Calculated properties

## orthorhombic Sc2MnNi3 (space group Cmmm, orthorhombic)
MACE-MPA-0 (machine-learned potential) results
volume: 14 Å^3/atom